First-principles data

ordered In0.5Ga0.5AlO3 (space group #146), uniaxial strain ∥ [0001]: -2% by DFT-PBEsol -> total energy per atom referenced to zero strain 3.641 meV atom⁻¹, σ_uniaxial (tensile > 0) -5.727 GPa
BaPbZr2O6 (space group #25), +1% [010] uniaxial strain, lateral dimensions fixed by DFT-PBEsol -> total energy per atom referenced to zero strain 1.132 meV atom⁻¹, σ_uniaxial (tensile > 0) 2.587 GPa